Simulation summary

N_O in amorphous In-Ga-Zn-O (In:Ga:Zn = 1:2:1), site: O, original neighbors: Zn 1.93 Å, Zn 1.94 Å, Zn 2.01 Å, Ga 2.02 Å, Fermi level: CBM, reference states: ½N<sub>2</sub> and ½O<sub>2</sub>
functional: HSE06
remark: a learned potential made the glass; not checked against measurements, and a related check on crystals missed; a single hole may be bound too weakly; one site in one model
defect formation energy E^f[X^q] for q = 0: 4.98 eV